Calculated properties

Q: What does DFT-r2SCAN give for Cu3FePdO8 in R3m?
A: The net spin moment is 0.08 μB/atom.

Task: estimate the DFT-PBE result for LaSb in F-43m.
Answer: net spin moment 0.00 μB/atom

Q: What does DFT-r2SCAN give for Ti6InAlN2 in P4/mmm?
A: The net spin moment is 0.09 μB/atom.

Task: estimate the DFT-r2SCAN result for Li3VO4 in I-42m.
Answer: net spin moment 0.00 μB/atom

Task: estimate the r2SCAN+rVV10 result for Cs2NaLuF6 in Fm-3m.
Answer: net spin moment 0.00 μB/atom

Q: What does DFT-PBE give for LiRuSn4 in I4/mcm?
A: The net spin moment is 0.00 μB/atom.

Q: What does DFT-r2SCAN give for Ra2LaPaO6 in C2/m?
A: The net spin moment is 0.00 μB/atom.

Q: What does r2SCANh give for K3Li(NO3)4 in R3?
A: The net spin moment is 0.00 μB/atom.